DFT results

Q: What does LAK on r²SCAN geometries give for a Zn atom (neighbours O at 1.88, 1.99 and 2.02 Å; nearest metal Ga at 2.84 Å; 1.96 Å from the defect) at an O vacancy (charge +1; the missing O was bonded to 1 Ga and 3 Zn; nearest metals Ga at 1.6 Å, Zn at 2.0 Å, Zn at 2.7 Å, Zn at 2.8 Å and Ga at 3.6 Å) in amorphous InGaZnO₄ (remark: a learned potential made the glass; this form is never the stable one in HSE06)?
A: The net s spin on the atom (in its PAW sphere) is 0.008 electrons, the net p spin on the atom (in its PAW sphere) is 0.027 electrons and the net d spin on the atom (in its PAW sphere) is 0.023 electrons.